Computed values

We ran transition-state theory on r2SCAN+rVV10 on the reaction [C2H3O2]* + Mo(MeCp)(CO)2(NO) → [C2H3O2]Mo(MeCp)(CO)(NO)* + CO (Mo(MeCp)(CO)2(NO) = dicarbonyl(methylcyclopentadienyl)(nitrosyl)molybdenum) at a full inhibitor layer of acetic acid (bound by AcOH + OH* → C2H3O2* + H2O; 5.4 per nm²) on a-Al2O3 slab with 7.2 surface OH per nm² (cell footprint 1.11 nm², gas pressure set to 10 Pa) (remark: not checked against measurements; from a constrained structure, not a true saddle; one patch of a glass that a learned potential made; the reference layer relaxed to a lower form; the slab has a lower form; with estimated vibrations) and found that its log10(net TOF / s⁻¹) at 150 °C, without competing reactions is -13.8, its log10(net TOF / s⁻¹) at 250 °C, without competing reactions is -11.6 and its log10(net TOF / s⁻¹) at 350 °C, without competing reactions is -10.1.